Task: estimate the rev-vdW-DF2 result for the surface reaction CH₂C_ads → CHC_ads + H_ads on single-crystal Mo(111) (remark: this method missed its lab check).
Answer: activation barrier relative to the adsorbed reactant 0.30 eV

Q: What does optB88-vdW//rev-vdW-DF2 give for CCHCHC* → 2 CHC* on Ru(10-11) (remark: the same calculation in rev-vdW-DF2 missed its lab check)?
A: The activation barrier relative to the adsorbed reactant is 1.50 eV.